Computed values

According to HSE06+D3, Hg1 Sb4 Te7 (P-3m1) has a calculated band gap of 0.00 eV.

At the HSE level, Ba4 In2 Se5 Te2 (P4/mbm) shows a calculated band gap of 2.66 eV.

According to r²SCAN+rVV10, In1 Se2 (P2_1/c) has a calculated band gap of 0.72 eV.

At the DD-RSH-CAM with spin-orbit coupling level, Cd4Te3S (P3m1) shows a calculated band gap of 1.18 eV.